crystal & system & functional & remark & quadrupole coupling C_Q of ¹⁷O [MHz] \\
\hline
amorphous phase of InGaZnO$_{4}$ (3 K/ps quench) & O atom (bonded to 1 In and 2 Ga at 1.86 to 2.27 Å), non-defective cell, melt-quench realization 1 & HSE06 on r2SCAN geometries & such values missed their lab check; a learned potential made the glass & 6.06 \\